First-principles data

Formula & Symmetry & System & Functional & Result \\
\hline
TiNiGe & P$\bar{6}$2m & - & DFT (PBEsol) & theoretical energy gap 0.00 eV \\
NbO$_2$ & P$\bar{6}$m2 & - & PBEsol+DMFT & largest lasting magnetic moment of any d shell in the paramagnetic regime 0.313 μB; largest instantaneous d-shell magnetic moment 1.493 μB; mass enhancement m*/m 1.291 \\
BaCaBiBr & R$\bar{3}$m & - & r2SCAN meta-GGA & Voigt–Reuss–Hill shear modulus 13.45 GPa; VRH-averaged elastic modulus E 34.83 GPa; C$_{11}$ 45.50 GPa; C$_{12}$ 24.01 GPa; C$_{13}$ 19.89 GPa \\
C4H12AuN2O6 & No. 15 & using the C4H12CuN2O6 cell parameters & rVV10 & average nearest-neighbour interatomic distance 1.142 angstrom; mean distance between the gold site and the 4 closest atoms 2.256 angstrom \\